Computed values

RPBE//r²SCAN+rVV10 predicts that the reaction SiH2Cl2(g) → SiHCl2* + H* (dissociative adsorption) at the two atoms of one dimer (bare Si and bare Si) on clean Si(001)-2x1 with its in-plane lattice constant changed by +3.0% (2.51 nm² cell) (remark: not checked against measurements) has an adsorption energy before reaction (negative if bound) of 0.21 eV and a reaction energy relative to the separated reactants of -1.72 eV.